DFT results

compound; case; method; remark; result
pristine (001) facet of monoclinic-phase ZrO2; ordered monolayer of the sulfonic acid C12H26O3S (R-SO3H → RSO3* + H*, R = dodecyl, H* on a surface anion), 3.73 molecules/nm², 1 per cell; BEEF-vdW on rev-vdW-DF2 geometries; "this kind of calculation missed its lab check; such changes were mostly too negative; the surface may rebuild to a lower form"; vacuum level shift ΔE_vac on coating, excluding band bending -0.88 eV
amorphous indium gallium zinc oxide with an atomic ratio of In:Ga:Zn = 1:3:6; Ga atom (bonded to 4 O at 1.81 to 1.87 Å), quenched structure 8, no defects; r2SCAN with semicore states; "such values missed their lab check; a learned potential made the glass"; NQCC C_Q for Ga-71 19.4 MHz